DFT results

Formula & Space group & Case & Theory & Remark & Result \\
\hline
Ta3Cu2 & I4/mmm & on the lattice of V3Cu2 & SevenNet-l3i5 (machine-learned potential) & doubtful: it relaxed to a cell whose proportions differ from the given one's by over 8% & minimum optical phonon frequency ω$_{min}$ at the Γ point (imaginary modes negative) 91.61 cm-1 \\
Au$_2$CdPbS$_2$Se$_2$ & Fmm2, No. 42 & using the Ag$_2$CdPbS$_2$Se$_2$ cell parameters & PBEsol+D3 & - & mean density of states in a window of roughly ±0.2 eV centred on E$_F$ 0.427 states/eV per atom \\
MgZnSc4O8 & R3m & - & PET-MAD-S 1.6 (machine-learned potential) & - & shear modulus (VRH average) 72.13 GPa; Young's modulus (Voigt–Reuss–Hill average) 188.0 GPa; elastic stiffness coefficient c$_{11}$ 279.9 GPa; elastic stiffness coefficient c$_{12}$ 112.8 GPa; elastic stiffness coefficient c$_{13}$ 99.46 GPa; elastic stiffness coefficient c$_{33}$ 251.4 GPa \\
ZnCuSn2P3Sb & P1 & - & r²SCAN & - & crystallographic density D$_x$ 5.091 g cm⁻³; mean nearest-neighbor separation 2.386 Å; unit-cell parameter a 5.693 Å; lattice parameter b 5.713 Å; lattice constant c 7.024 Å; average distance from the Cu site to its 4 nearest neighbors 2.343 Å \\
In$_7$PAs$_6$ & R3m, No. 160 & - & r²SCAN & - & unit-cell parameter a 4.300 Å; lattice constant c 73.70 Å; crystallographic density D$_x$ 5.422 g cm⁻³; mean nearest-neighbor separation 2.625 Å; minimum distance from As to its nearest neighbors 2.637 Å; longest As–neighbour distance in the first coordination sphere 2.646 Å \\
Ir$_2$RhCo$_2$ & Cmcm, No. 63 & - & PBEsol & - & cell volume per atom 12.4 A^3/atom \\
ScIrCu$_6$ & Fm-3m, No. 225 & - & r²SCAN & - & crystallographic density D$_x$ 9.951 g cm⁻³; mean nearest-neighbor separation 2.632 Å; unit-cell parameter a 7.446 Å; average distance from the Cu site to its 12 nearest neighbors 2.632 Å \\
Sn$_3$S$_4$Se$_2$ & Cm, No. 8 & - & r²SCAN+D3(BJ) & - & direction-averaged hole mass m$_h$ (harmonic mean) 0.751 m₀ \\
BaAg$_2$As$_4$ & Fddd, No. 70 & using the BaAg$_2$P$_4$ cell parameters & LDA & - & theoretical VBM–CBM gap 0.00 eV \\
Ca2ZnNi2 & Immm & +1.6% biaxial strain in the (100) plane, other dimensions held & r²SCAN & - & mean nearest-neighbor separation 2.679 Å; minimum distance from Zn to its nearest neighbors 2.466 Å; longest Zn–neighbour distance in the first coordination sphere 2.466 Å \\
Rb$_2$HgGeSe$_4$ & I-42m, No. 121 & - & PBEsol+D3(BJ) & - & formation energy -0.72 eV atom⁻¹ \\
Au$_5$Sn & R32, No. 155 & +1.5% uniaxial deformation along [0001] & LDA & - & mean density of states in a window of roughly ±0.2 eV centred on E$_F$ 0.257 states/eV per atom \\
TaWVC$_3$ & R3, No. 146 & - & PBEsol & - & elastic stiffness coefficient c$_{33}$ 810.4 GPa; elastic stiffness coefficient c$_{44}$ 148.5 GPa; ħω_p (directional average) 4.622 eV; ab-plane unscreened plasma frequency 4.750 eV; ħω_p,c 4.352 eV; ρ × λ (directional average) 7.987 10⁻¹⁶ Ω m² \\
TiGe3O8 & P2/m & - & PBEsol & - & theoretical minimum direct energy gap 1.333 eV \\
ScGaAl2N4 & P3m1 & at 6 GPa & r²SCAN & - & ΔV/V$_0$ -3.002 % \\
InGa$_3$Sb$_4$Se$_4$ & Cm, No. 8 & - & r²SCAN+D3(BJ) & - & formation energy -0.42 eV atom⁻¹ \\
Al$_2$Ge$_2$O$_7$ & C2/m, No. 12 & - & SevenNet-l3i5 (machine-learned potential) & without LO-TO splitting & maximum zone-center phonon frequency (no LO-TO splitting) 1054 cm-1 \\
Ni$_2$AgIn & P4/mmm, No. 123 & - & HSE06 & - & bulk elastic modulus 135 GPa \\
Y$_4$AgZn & P4/mmm, No. 123 & - & PBEsol & - & minimum optical phonon frequency ω$_{min}$ at the Γ point (imaginary modes negative) 62.36 cm-1; phonon-limited basal-plane resistivity at 300 K 86.80 μΩ-cm; ρ$_c$ (phonon-limited, 300 K) 442.0 μΩ-cm; λ 0.967; electron mean free path λ (300 K) 1.773 nm \\
Mo4SSe5Te2 & Pm & - & rVV10 & - & direction-averaged hole mass m$_h$ (harmonic mean) 1.220 m₀ \\
Cu8SeO3 & F-43m & - & r²SCAN & - & direction-averaged hole mass m$_h$ (harmonic mean) 0.497 m₀; maximum phonon frequency at Γ (simulation cell) 716.8 cm-1 \\
Lu2Ru3Pt & R-3m & - & BEEF-vdW & - & mean density of states in a window of roughly ±0.2 eV centred on E$_F$ 0.791 states/eV per atom \\
Bi$_2$Se$_2$IBr & Pm, No. 6 & +0.8% uniaxial deformation along [001] & HSE06+D3 & - & longest I–neighbour distance in the first coordination sphere 3.317 Å; strain averaged over the two transverse directions -0.301 % \\
magnesium boronitride & P4/mmm, No. 123 & biaxial ε$_∥$ = -1.6%, (001) plane & HSE06 & - & theoretical minimum direct energy gap 1.746 eV \\
CaZrTiPt$_2$ & I-4m2, No. 119 & - & PBEsol & - & ρλ perpendicular to the c-axis 23.10 10⁻¹⁶ Ω m²; c-axis resistivity scaling figure of merit (ρ$_{0λ}$) 15.68 10⁻¹⁶ Ω m²; Voigt-Reuss-Hill Poisson ratio ν$_{VRH}$ 0.357; longitudinal wave velocity of the polycrystalline aggregate 4.359 km/s; transverse wave speed c$_T$ in a polycrystalline solid 2.057 km/s; Debye temperature derived from elastic moduli 249.1 K \\
Sr$_2$YFeO$_6$ & Fm-3m, No. 225 & - & vdW-DF2 & not the ground state & cell volume per atom 13.9 A^3/atom \\
CdHgSeTe & Pm, No. 6 & +1.6% uniaxial deformation along [001] & Stillinger-Weber (force field) & - & minimum optical phonon frequency ω$_{min}$ at the Γ point (imaginary modes negative) 46.80 cm-1 \\
Zr$_8$ZnCdGa$_2$ & P422, No. 89 & - & OFR2 & - & cell volume per atom 20.3 A^3/atom \\
LaRu2SiAs & I4mm & -1% biaxial strain in the (001) plane & HISS & - & mean density of states in a window of roughly ±0.2 eV centred on E$_F$ 0.319 states/eV per atom; energy relative to the unstrained structure 3.995 meV atom⁻¹; average in-plane stress (tensile positive) -3.590 GPa \\
YZrCu$_2$ & Amm2, No. 38 & - & PBEsol & - & cell volume per atom 18.7 A^3/atom \\
InFeB$_2$O$_6$ & R-3, No. 148 & under uniaxial strain of +2% in the [11-20] direction, other dimensions fixed & PBEsol+DMFT & not the ground state & largest persistent d-electron local moment in the paramagnet 4.747 μ_B; largest instantaneous d-shell magnetic moment 4.770 μ_B \\
Nb$_3$CO$_2$ & Amm2, No. 38 & - & HSE06 & - & cell volume per atom 11.7 A^3/atom \\